{"formula": "single gas-phase pair of neutral Ag and Lu atoms", "case": "lowest state found, E_int/V_nn, with V_nn the nuclear repulsion energy", "xc": "scalar-relativistic r2SCAN", "remark": "not checked against measurements", "screening function at an interatomic distance of 0.4 Å": 0.0626, "screening function at an interatomic distance of 0.45 Å": 0.0488, "screening function at an interatomic distance of 0.5 Å": 0.0381, "screening function at an interatomic distance of 0.6 Å": 0.0243, "screening function at an interatomic distance of 0.7 Å": 0.0161, "screening function at an interatomic distance of 0.8 Å": 0.0107}
{"formula": "reaction of HF with Si(OH)3–OSiH3 (model compound for SiO2) that cleaves the Si–O linkage in aqueous solution", "case": "no further explicit waters, etchant at 1 mol/L, associative path", "xc": "r2SCAN-D4/SMD//B3LYP-D4", "remark": "this method missed its lab check", "largest free energy barrier at 25 °C measured from the reactants or any preceding minimum [kJ mol⁻¹]": 89.9, "common logarithm of the transition-state theory (TST) rate per bond per second in 1 molar etchant at 25 °C": -3.0}
{"formula": "gas-phase dissociative ionization e⁻ + MoO2Cl(OiPr) → MoO2Cl⁺ + OiPr + 2 e⁻", "xc": "B2GP-PLYP-D3(BJ)//ωB97X-D3(BJ)", "remark": "not checked against measurements", "thermodynamic threshold (T = 0 K) [eV]": 13.60}
{"formula": "bcc Mo", "case": "Mo-vacancy-assisted migration of Mo-site Cu, path: the lowest for long-range travel", "xc": "r²SCAN", "E_mig [eV]": 1.42}
{"formula": "bare C54-TiSi2(001)", "case": "MoCl5 adsorbed, 1.57 nm² cell, gas at 10 Pa", "xc": "transition-state theory on rev-vdW-DF2//r2SCAN+rVV10", "remark": "not checked against measurements; the slab has a lower form", "log10(equilibrium coverage) of the molecularly adsorbed species at 250 °C, as a fraction of sites and with reactions neglected": 0.0}
{"formula": "amorphous In-Ga oxide (In:Ga = 3:1)", "case": "In atom (neighbours O at 2.09, 2.11, 2.16, 2.17 and 2.58 Å; nearest metal In at 2.90 Å; 3.7 Å from the defect) at an O vacancy holding one H (charge 0; as H on metal; the missing O was bonded to 2 In and 2 Ga; nearest metals Ga at 2.0 Å, In at 2.3 Å, Ga at 2.4 Å, In at 2.4 Å and Ga at 3.4 Å)", "xc": "HSE06 on r2SCAN geometries", "remark": "a learned potential made the glass; it may ionize in a larger cell; this form is never the stable one in HSE06", "s-projected atomic spin population (PAW sphere) [electrons]": 0.050, "p-electron spin moment of the atom within its PAW sphere [electrons]": 0.044, "d contribution to the atomic spin moment inside the PAW sphere [electrons]": 0.015}
{"formula": "gas-phase reaction Ti(NMe2)3(NEt2) → TiH(NMe2)3 + EtN=CHMe", "xc": "transition-state theory on r2SCAN-D4//PBE0-D3(BJ)", "remark": "not checked against measurements", "log10 k∞ (s⁻¹) at 200 °C": -7.5, "log10 k∞ (s⁻¹) at 300 °C": -3.9, "log10 k∞ (s⁻¹) at 400 °C": -1.4}
{"formula": "zinc blende AlN with Ca on 25% of the cation sites and Ta on 12.5% of the cation sites", "case": "stress-free, one quasi-random Al30Ca12Ta6N48 cell", "xc": "PBEsol", "remark": "not checked against measurements", "relative energy with respect to the wurtzite phase [meV per formula unit]": 53.8}
{"formula": "cubic GaAs", "case": "F dopant on an As site, charge state +2, F relaxed off-center", "xc": "PBEsol", "smallest eigenvalue of the on-site force-constant matrix of F [eV/Å²]": 1.5, "F self-force constant in the principal direction of intermediate stiffness [eV/Å²]": 2.9, "maximum principal value of the onsite force-constant tensor Φ_ii of the fluorine atom [eV/Å²]": 4.8}
{"formula": "tetragonal (P42/nmc) HfO2:Al with Al at a cation-site fraction of 6.25% and compensating V_O at an O-site fraction of 1.56%", "case": "-2% biaxial strain relative to the polar phase's (001) plane, lowest-energy orientation for this phase, one Hf30Al2O63 SQS cell", "xc": "r2SCAN+rVV10", "remark": "this method missed its lab check; the tetragonal cell is distorted, and is tetragonal only on average", "mean strain-clamped static permittivity, electronic plus ionic": 25.6, "static dielectric constant ε_33 along the film normal (fixed strain, 4-fold axis along the normal)": 19.9, "lowest principal low-frequency permittivity at constant strain, electronic plus ionic": 19.4, "intermediate principal low-frequency dielectric constant at constant strain, ionic plus electronic": 27.3, "largest principal static ε_r at constant strain": 30.0}
{"formula": "the aqueous cleavage of the Si-O bond of Si(OH)2(O⁻)-OSiH3 (a cluster model of SiO2 in an alkali) by HF with H3O⁺", "case": "3 further explicit waters, etchant at 1 mol/L, its parts already together, associative path", "xc": "ωB97M-V/C-PCM//B3LYP-D4", "remark": "this method missed its lab check", "largest free energy barrier at 25 °C measured from the reactants or any preceding minimum [kJ mol⁻¹]": 37.3, "log10 of the per-bond transition state theory rate in s⁻¹ at 25 °C with 1 M preformed etchant complex": 6.3}
{"formula": "cubic indium antimonide InSb", "sg": "F-43m, No. 216", "case": "slip by 1/6[11-2] on (111), glide set, ε_zz = +3% with z normal to the slip plane, energies as enthalpies at the resulting constant σ_zz", "xc": "PBEsol on r2SCAN geometries", "remark": "not checked against measurements", "unstable SFE with out-of-plane relaxation only [mJ/m²]": 783, "generalized stacking fault energy (GSFE) at the end of the slip path, relaxed only normal to the fault plane [mJ/m²]": 32.6}
{"formula": "shorted FeCAP made of (001)-oriented Pca21 HfO2 and Ag(111) electrodes", "case": "single-domain slab with 8 cation planes, fcc silver strained to fit it, atomically abrupt interfaces, polarization measured from the cubic fluorite structure", "xc": "TASK on r2SCAN+rVV10 geometries", "remark": "the same calculation in r2SCAN+rVV10 missed its lab check; includes any change in the interface's bonding", "switching-induced shift of the electron injection barrier (P away from minus toward the electrode) [eV]": 0.37}
{"formula": "amorphous In-Ga-Zn oxide (In:Ga:Zn = 1:1:2)", "case": "Zn atom (bonded to 5 O; 2.76 Å from the defect) at interstitial H (charge -1; as a hydroxyl; nearest metals In at 2.5 Å, In at 2.6 Å, Zn at 2.6 Å, Zn at 2.8 Å and In at 2.9 Å)", "xc": "r²SCAN", "remark": "not checked against measurements; a learned potential made the glass; metals trap two of the electrons, and in HSE06 such forms are almost never as stable as charge +1; without the cell's charged background, about 0.2 eV higher per unit of positive charge; with the core hole its sign may differ", "initial-state Zn 1s binding energy relative to the average for zinc in the defect-free film [eV]": -0.27, "Zn 1s binding energy shift without final-state effects, relative to the same atom in the absence of the defect [eV]": -0.07}
{"formula": "cubic zinc selenide ZnSe", "sg": "F-43m, No. 216", "case": "slip by 1/2[1-10] on (111), shuffle plane, n-type with a carrier density of 2×10²⁰ cm⁻³", "xc": "r²SCAN", "magnitude of the slip vector [Å]": 4.007}
{"formula": "an isolated pair of neutral Hf and Ir atoms", "case": "lowest electronic state found, relative to the separate atoms", "xc": "scalar-relativistic ωB97M-V", "remark": "not checked against measurements; lacks spin-orbit coupling, which matters here", "interaction energy ΔE_int at 1.1 Å [eV]": 162.4, "interaction energy ΔE_int at 1.2 Å [eV]": 96.90, "interaction energy ΔE_int at 1.3 Å [eV]": 56.75, "interaction energy ΔE_int at 1.4 Å [eV]": 31.99, "interaction energy ΔE_int at 1.5 Å [eV]": 16.69, "interaction energy ΔE_int at 1.6 Å [eV]": 7.301}
{"formula": "2H-AlN", "case": "pair made of a Li dopant on an Al site and a Ti dopant on an Al site, most favourable atomic arrangement for each defect charge", "xc": "r²SCAN", "remark": "not checked against measurements", "lowest of the three principal elastic dipole components, charge -1, Fermi level pinned to the VBM (positive = lattice dilation) [eV]": -3.6, "middle principal elastic dipole moment at charge -1, Fermi level at VBM (sign convention: positive expands the crystal) [eV]": 12.1, "P_1 in the -1 charge state for E_F = E_v (elastic dipole principal values ordered P_1 ≥ P_2 ≥ P_3, positive for dilatation of the crystal) [eV]": 13.9}
{"formula": "freestanding (011)-oriented Hf0.5Zr0.5O2 thin film 8 cation layers thick, cut from the ferroelectric orthorhombic Pca2_1 phase", "case": "polar axis c, Hf and Zr in alternate planes, with 1 × (O replaced by N on the positive face and H⁺ added on the negative face) per 37 Å² cell", "xc": "HSE06 on r2SCAN+rVV10 geometries", "remark": "not checked against measurements", "surface formation energy (mean of both faces, relative to the crystal and free NH3 and H2O at 0 K) [J/m²]": 1.7, "ΔE vs. bulk m-phase (P21/c) and free NH3 and H2O at 0 K [meV per cation]": 573.7, "E(parent bulk) − E(monoclinic P21/c bulk) [meV per cation]": 66.5}
{"formula": "SiI3CH3 adsorbate on the Si termination of HfSi(210) (axis convention b < c < a)", "xc": "detailed balance with unit sticking on r2SCAN+rVV10//rev-vdW-DF2", "remark": "the same calculation in rev-vdW-DF2 missed its lab check on binding energies; an adsorbate has partly split; some starts fell apart, so it may be short-lived", "log10 of the thermal desorption rate constant k_des in s⁻¹ at 200 °C": -7.5, "log10 of the thermal desorption rate constant k_des in s⁻¹ at 300 °C": -3.3, "log10 of the thermal desorption rate constant k_des in s⁻¹ at 400 °C": -0.3}
{"formula": "SiHCl3 + AlCl3 → SiCl4 + AlHCl2 (gas-phase ligand exchange)", "xc": "CCSD(T)//ωB97X-D3(BJ)", "remark": "not checked against measurements", "ΔH_r(T = 298 K) [kJ mol⁻¹]": 61.7}
{"formula": "single gas-phase pair of neutral F and Mn atoms", "case": "lowest electronic state found, unrestricted calculation", "xc": "scalar-relativistic CCSD(T)", "remark": "unlike r2SCAN's", "net number of unpaired spins at a separation of 0.4 Å": 2, "net number of unpaired spins at a separation of 0.6 Å": 0.00, "net number of unpaired spins at a separation of 0.7 Å": 0.00, "net number of unpaired spins at a separation of 1 Å": 0.00}
{"formula": "transition state for the gas-phase reaction of SiCl(CH3)3 with B(OH)(OSiH3)2 to give Si(CH3)3(OB(OSiH3)2) and HCl", "case": "singlet path; second reactant: a molecular model of boron's hydroxyl; surface modeled: silica", "xc": "ωB97X-D3(BJ)", "imaginary frequency ν‡ (absolute value) [cm^-1]": 172, "Σq_Hirshfeld (atoms of reactant 1) [e]": -0.13}
{"formula": "interstitial K impurity in hydrogenated silicon nitride dielectric (amorphous SiN:H, [H] = 20 at.%)", "case": "total charge +1, E_F halfway between the band edges, sample mean over cells with the metal at each cell's lowest-energy site", "xc": "r²SCAN", "remark": "not checked against measurements; the glass is a bond-switching model; the guest binds to a flaw of the glass in some cells", "solution energy relative to bulk K [eV]": -1.17, "solution energy with a gas-phase K atom as reference [eV]": -2.02}
{"formula": "orthorhombic molybdenum nickel phosphide Mo2Ni6P3", "sg": "Pmmn, No. 59", "case": "r2SCAN-optimized geometry with lattice parameters a < c < b", "xc": "r2SCAN + Boltzmann transport with a constant mean free path", "remark": "this method missed its lab check", "low-field Hall coefficient R_0 for H ∥ a at T = 295 K [×10⁻¹⁰ m³/C]": 4.69, "weak-field ordinary Hall coefficient at 295 K with the magnetic field along the b axis [×10⁻¹⁰ m³/C]": 7.78, "ordinary Hall resistivity per unit field ρ_H/B at 295 K for weak B along c (negative for electron-like conduction) [×10⁻¹⁰ m³/C]": 3.90, "directional mean of the ordinary Hall coefficient for ω_cτ ≪ 1 at 295 K (R_H < 0 for electrons) [×10⁻¹⁰ m³/C]": 5.46}